Q: What does PBEsol give for MgB2SiN4 in #121 (remark: doubtful)?
A: The direction-averaged hole mass mh (harmonic mean) is 1.798 mₑ.

Task: estimate the vdW-DF-cx result for ScPb2TaO6 in P4/mmm (remark: doubtful).
Answer: direction-averaged hole mass mh (harmonic mean) 0.489 mₑ

Task: estimate the HSE06 result for CaN6 in #70 (biaxial ε∥ = -1.2%, (100) plane) (remark: doubtful).
Answer: direction-averaged hole mass mh (harmonic mean) 3.657 mₑ

Q: What does rVV10 give for C15H7Cl2N4O2 in P21/c (at 2 GPa) (remark: doubtful: the gap is so narrow that the bands may be inverted)?
A: The direction-averaged hole mass mh (harmonic mean) is 0.725 mₑ.

Q: What does r²SCAN-L give for K2AlGaSe4 in #1?
A: The direction-averaged hole mass mh (harmonic mean) is 1.553 mₑ.

Q: What does LDA give for C12H8AgN5O3 in #5 (P = 4.5 GPa)?
A: The direction-averaged hole mass mh (harmonic mean) is 3.155 mₑ.

Q: What does rVV10 give for C4H6N4O3Se2 in #2 (P = 3 GPa)?
A: The direction-averaged hole mass mh (harmonic mean) is 3.508 mₑ.

Task: estimate the r2SCAN result for CsTlAg2Br4 in #23.
Answer: direction-averaged hole mass mh (harmonic mean) 0.807 mₑ, modulus of rigidity (Hill average) 3.63 GPa, Hill-averaged Young's modulus 9.80 GPa, Voigt-Reuss-Hill Poisson ratio ν_VRH 0.351 and polycrystalline longitudinal elastic wave velocity vl 1.766 km/s

Q: What does LMBJ give for RbBaTeF in P4/nmm (remark: doubtful)?
A: The direction-averaged hole mass mh (harmonic mean) is 1.562 mₑ.

Q: What does vdW-DF-C09 give for orthorhombic BaTiO3 (+3% [010]/[100] shear strain) (remark: doubtful)?
A: The direction-averaged hole mass mh (harmonic mean) is 1.140 mₑ.

Q: What does PBEsol give for SrGeF6 in R-3m?
A: The direction-averaged hole mass mh (harmonic mean) is 2.801 mₑ, the modulus of rigidity (Hill average) is 22.36 GPa, the Hill-averaged Young's modulus is 60.00 GPa, the elastic stiffness constant C11 is 82.71 GPa and the elastic stiffness constant C12 is 56.04 GPa.

Q: What does PBEsol+D3(BJ) give for demicheleite-(Cl) (BiSCl) in Pnma?
A: The direction-averaged hole mass mh (harmonic mean) is 0.719 mₑ.

Task: estimate the TM result for RbLiWO4 in #173 (remark: doubtful).
Answer: direction-averaged hole mass mh (harmonic mean) 4.853 mₑ

Task: estimate the PBEsol result for SrPbO3 in #74 (remark: doubtful).
Answer: direction-averaged hole mass mh (harmonic mean) 0.762 mₑ

Task: estimate the r2SCAN result for SrGeBr6 in #225 (remark: doubtful).
Answer: direction-averaged hole mass mh (harmonic mean) 1.656 mₑ

Task: estimate the r2SCAN result for In4AlPAs4 in Imm2.
Answer: direction-averaged hole mass mh (harmonic mean) 0.341 mₑ

Task: estimate the TASK result for AlB4N5 in #119 (-1.5% biaxial strain in (100), no Poisson relaxation).
Answer: direction-averaged hole mass mh (harmonic mean) 0.932 mₑ

Task: estimate the r2SCAN result for a nanosheet of ordered W0.5Mo0.5O3 (+1.6% in-plane biaxial strain).
Answer: direction-averaged hole mass mh (harmonic mean) 1.199 mₑ, ΔE vs. the undeformed cell 5.204 meV/atom and mean normal membrane stress (tension positive) 3.098 N/m

Task: estimate the PBEsol result for ordered ZnS0.25Te0.75 in #160.
Answer: direction-averaged hole mass mh (harmonic mean) 0.190 mₑ

Task: estimate the HSE06 result for PbAuF5 in #2 (remark: doubtful).
Answer: direction-averaged hole mass mh (harmonic mean) 0.516 mₑ

Task: estimate the PBEsol result for BaAl4O7 in #15 (under uniaxial strain of +1.2% in the [001] direction) (remark: doubtful).
Answer: direction-averaged hole mass mh (harmonic mean) 1.801 mₑ

Q: What does r²SCAN+D3(BJ) give for C22I14 in #12 (remark: doubtful)?
A: The direction-averaged hole mass mh (harmonic mean) is 1.350 mₑ.

Task: estimate the r2SCAN result for BiCN2F in #63.
Answer: direction-averaged hole mass mh (harmonic mean) 0.585 mₑ, modulus of rigidity (Hill average) 41.43 GPa, Hill-averaged Young's modulus 104.8 GPa, Voigt-Reuss-Hill Poisson ratio ν_VRH 0.265 and polycrystalline longitudinal elastic wave velocity vl 4.319 km/s

Task: estimate the SCAN result for Cu2MnCl4 in #82.
Answer: direction-averaged hole mass mh (harmonic mean) 1.985 mₑ and largest atomic spin magnetic moment 4.347 Bohr magnetons

Q: What does LDA give for Li2KICl2 in #121?
A: The direction-averaged hole mass mh (harmonic mean) is 1.706 mₑ.

Q: What does PBEsol give for CdSiP2 in #115?
A: The direction-averaged hole mass mh (harmonic mean) is 0.212 mₑ and the median ħω of optical transitions is 3.988 eV.
In experiments on CdSiP2 (chalcopyrite, I-42d), the hole mass is 0.7 m_e.

Task: estimate the PBEsol result for FeNO4 in #5 (remark: doubtful).
Answer: direction-averaged hole mass mh (harmonic mean) 4.191 mₑ

Task: estimate the LDA (VWN) result for rock-salt CsF.
Answer: direction-averaged hole mass mh (harmonic mean) 1.829 mₑ

Q: What does LDA give for Cs2YScO4 in #164?
A: The direction-averaged hole mass mh (harmonic mean) is 1.174 mₑ.

Task: estimate the r2SCAN result for GeMg3O4 in #166 (remark: doubtful).
Answer: direction-averaged hole mass mh (harmonic mean) 4.004 mₑ

Task: estimate the rVV10 result for C46H26Br6N8O12 in #2 (remark: doubtful).
Answer: direction-averaged hole mass mh (harmonic mean) 7.760 mₑ

Task: estimate the LDA result for C16H4Br4N4 in #2 (remark: doubtful).
Answer: direction-averaged hole mass mh (harmonic mean) 1.166 mₑ